rev-vdW-DF2 run on IrH(CO)₄ on O-precovered Ir(111) (7.4 O/nm²), slab cell with a surface area of 1.61 nm² (remark: an adsorbed state may be short-lived) finished: shortest Ir(adsorbate)–Ir(surface) bond length = 2.79 Å, shortest adsorbate-to-substrate C–Ir bond distance = 1.96 Å, shortest adsorbate-to-substrate H–Ir bond distance = 1.72 Å, max. Ir-C bond length (adsorbate) = 2.20 Å, max. C-O bond length (adsorbate) = 1.17 Å, length of the Ir–H bond in the adsorbed state = 1.84 Å